Bi2 Cs3 (space group C2/c) by r2SCAN+rVV10 => normalized volume derivative of the magnetic moment, (V/M)(dM/dV) 0.03, hydrostatic bulk modulus 12.3 GPa
Bi1 Pd5 (space group C2/m) by r²SCAN => interband ε_2 at 0.5 eV 92, interband ε_2 at 0.75 eV 77, interband ε_2 at 1 eV 58, interband ε_2 at 1.25 eV 42, interband ε_2 at 1.5 eV 31, interband ε_2 at 2 eV 20
Ag1 Cs1 F6 Sn1 (space group P312) by r²SCAN => energy above hull (E_hull) 22 meV per atom, cohesive energy (E_coh) 3.86 eV/atom, calculated density 4.04 g/cm3, E_form (SOC) -2.515 eV/atom
pyrochlore Lu2Ti2O7 (space group Fd-3m) by r²SCAN => splitting of the top two valence bands 0.00 eV
K3 O8 V3 (space group P-3m1) by HSE06 => calculated band-gap energy 2.83 eV
B2 Os2 Sm1 (space group Fddd) by r²SCAN => volume 14.8 Å3/atom
cubic rubidium manganese trichloride by r2SCAN+U => ΔE to next VB (same spin) 0.00 eV
Ag1 Cl8 Pu2 Tl1 (space group P2/m) by HSE06 => calculated band-gap energy 3.39 eV